{"compound": "orthorhombic tin disulfide", "space_group": "Imma", "system": "(2 1 1) surface plane", "method": "r2SCAN+rVV10", "surface energy σ [J/m2]": 0.3}
{"compound": "La4Ir9B2", "space_group": "P-3m1", "system": "(01-11) surface", "method": "r2SCAN+rVV10", "surface energy σ [J/m2]": 2.2}
{"compound": "tetragonal Hf₂NbSi₂", "space_group": "P4/mbm", "system": "(2 0 1) surface plane", "method": "r2SCAN meta-GGA", "surface energy σ [J/m2]": 2.3}
{"compound": "Cd2Al2O5", "space_group": "Cc", "system": "(21-1) surface", "method": "r2SCAN meta-GGA", "surface energy σ [J/m2]": 1.3}